near-interface O vacancy in Al2O3/4H-SiC(0001), 3.4 Å into the amorphous Al2O3 from interface 1, the Si face, (0001), of 4H-SiC against Al2O3, total charge +1, reaction: H in the O vacancy → the vacancy + H on a nearby anion by HISS (remark: one path at one site in one model; may include a change elsewhere in the stack; the products have a lower arrangement; not checked against measurements) → reaction energy ΔE_r (E_FS − E_IS) 1.56 eV
Si dangling bond with threefold C back-bonding near the nitrided SiO2/4H-SiC interfaces on the polar c-plane faces, 0.7 Å into the 4H-SiC from interface 1, the Si face, (0001), of 4H-SiC against nitrided SiO2, total charge 0, reaction: Si• + H2S → Si-SH + H by r²SCAN+rVV10 (remark: one path at one site in one model; the bonds that change differ from those named; the end was held apart, and is no minimum; not checked against measurements) → reaction energy ΔE_r (E_FS − E_IS) 0.17 eV